FeSeO4 (Pmn21) by HSE06 (remark: not the ground state) -> largest on-site spin moment 3.611 Bohr magnetons
KIrF6, (11-20)-oriented film, about 8 Å thick (on the ordered crystal's own axes) by HISS -> largest on-site spin moment 1.192 Bohr magnetons
Li2NiO3(010) (C2/m), 8.4 Å film by PBEsol -> largest on-site spin moment 0.941 Bohr magnetons
TlMnVCl6(11-20) (P312), 12.6 Å film by HSE06 -> largest on-site spin moment 4.605 Bohr magnetons